Calculations on the (11-20) surface of Ti2Ru3Sb2 in R3m (10.9 Å film) with HSEsol yield a valence band maximum below the vacuum level of 4.25 eV. With N12-SX, we obtain for a (11-20) film of BaTiF6 (about 7 Å thick, with Br for the outermost F) a valence band maximum below the vacuum level of 7.89 eV. With DFT-r2SCAN, we obtain for a (100)-oriented surface of In₅P₂AsSb₂ in Imm2 (8.7 Å thick film) a valence band maximum below the vacuum level of 5.10 eV. Calculations on a (11-20)-oriented film of Rb₄BeP₂ (~9 Å thick, indexed on the ordered crystal's axes, outermost Be replaced by Sn) with PBEsol+D3(BJ) yield a valence band maximum below the vacuum level of 2.68 eV. Calculations on a (100)-oriented surface of CuAsTe₃ in Cmc2₁ (8.5 Å thick film) with DFT (LDA) yield a valence band maximum below the vacuum level of 4.74 eV. With DFT-HSE06, we obtain for a (101)-oriented surface of ordered In₀.₅Ga₀.₅Te in I4/mcm (10.4 Å thick film) a valence band maximum below the vacuum level of 4.39 eV. Calculations on a (11-20)-oriented surface of Sb₄Te₃ in R-3m (8.6 Å thick film) with DFT-PBEsol yield a valence band maximum below the vacuum level of 4.45 eV. Calculations on an ultrathin sheet of CdI2-type calcium iodide (1L) with r²SCAN+D3(BJ) yield a valence band maximum below the vacuum level of 7.03 eV. With DFT-r2SCAN, we obtain for a (001)-oriented surface of RuInO₄ in P2/c (10.4 Å thick film) (remark: not the ground state) a valence band maximum below the vacuum level of 5.90 eV. Calculations on the (101) surface of PtTe in P42/mmc (10.2 Å film) with r²SCAN+SOC yield a valence band maximum below the vacuum level of 5.03 eV. Calculations on a (100)-oriented surface of CaMgP in I4/mmm (8.2 Å thick film) with TASK yield a valence band maximum below the vacuum level of 2.83 eV. With vdW-DF2, we obtain for a (100)-oriented surface of Cs₂CuAuI₆ in I4/mmm (16.1 Å thick film) a valence band maximum below the vacuum level of 6.06 eV. Calculations on the (110) surface of NiMoO4 in Cmcm (4.7 Å film) with HISS yield a valence band maximum below the vacuum level of 9.23 eV. With DFT (LDA), we obtain for the (11-20) surface of AlGaN2 in P3m1 (4.7 Å film) a valence band maximum below the vacuum level of 5.72 eV. With DFT-r2SCAN, we obtain for the (100) surface of MgCd2S3 in Cmc21 (18.4 Å film) a valence band maximum below the vacuum level of 6.61 eV. With DFT-HSE06, we obtain for a (001)-oriented surface of SrGeSe₃ in C2/m (14.1 Å thick film) a valence band maximum below the vacuum level of 5.55 eV. Calculations on an ultrathin sheet of MgMoO₄ (magnesium molybdate) in C2/c (1L) with MGGAC yield a valence band maximum below the vacuum level of 8.73 eV. Calculations on a (010)-oriented surface of Ba₂ThAg₂Se₅ in C2/m (6.5 Å thick film) with DFT-HSE06 yield a valence band maximum below the vacuum level of 4.71 eV. With r²SCAN+D3(BJ)-ATM, we obtain for a (11-20)-oriented surface of CaZnOS (calcium zinc oxysulfide) in P6₃mc (9.3 Å thick film) a valence band maximum below the vacuum level of 5.38 eV. With DFT-HSE06, we obtain for a (110)-oriented surface of chalcopyrite GaAs₀.₅Sb₀.₅ (8.4 Å thick film) a valence band maximum below the vacuum level of 5.10 eV. Calculations on the point defect Zr_{Sn}[0] in a sheet of ZrTiSnS₆ (36-atom supercell) with vdW-DF3-opt1 yield a valence band maximum below the vacuum level of 6.46 eV. With DFT-HSE06, we obtain for a (100)-oriented surface of BaMg₂O₃ in Immm (8.9 Å thick film) a valence band maximum below the vacuum level of 5.10 eV. With DFT-r2SCAN, we obtain for an ultrathin sheet of Hf₂SnSe₆ in C2/m (1L) a valence band maximum below the vacuum level of 6.10 eV. Calculations on a (100)-oriented surface of Cs₃AgF₄ in Immm (4.0 Å thick film) with DFT-HSE06 yield a valence band maximum below the vacuum level of 4.36 eV. Calculations on a sheet of WMoS3Se with DFT-PBEsol (remark: doubtful) yield a valence band maximum below the vacuum level of 5.89 eV. Calculations on an ultrathin sheet of ordered InSe₀.₇₅S₀.₂₅ in P2/m (2 ML) with HSE12s yield a valence band maximum below the vacuum level of 6.29 eV. Calculations on a sheet of HfZrS2Se2 in Cm (1 layer) with sX-LDA (remark: doubtful) yield a valence band maximum below the vacuum level of 6.45 eV. With DFT-HSE06, we obtain for a (11-20)-oriented surface of BiSF in P6₃mc (6.0 Å thick film) a valence band maximum below the vacuum level of 6.37 eV. Calculations on a (100)-oriented surface of ZrHgS₂ in C2/c (6.2 Å thick film) with BLYP yield a valence band maximum below the vacuum level of 5.06 eV. Calculations on a (100)-oriented surface of MgHg₄STe₄ in I-4m2 (9.1 Å thick film) with DFT-r2SCAN yield a valence band maximum below the vacuum level of 5.37 eV. With DFT-PBEsol, we obtain for the (110) surface of CdSiP2 in I-42d (18.0 Å film) a valence band maximum below the vacuum level of 5.49 eV. Calculations on an ultrathin sheet of Bi₂STeI₂ with DFT-r2SCAN (remark: doubtful) yield a valence band maximum below the vacuum level of 6.40 eV.